## monoclinic HfO2 (space group P21/c), Ru on Hf's site, net spin 2 μB at charge +2 and 3 μB at charge +1
DD-r²SCAN results
remark: a lower electronic state was found; such values missed their lab check
vertical optical emission energy, conduction band to defect, charge +2 before capture: 4.40 eV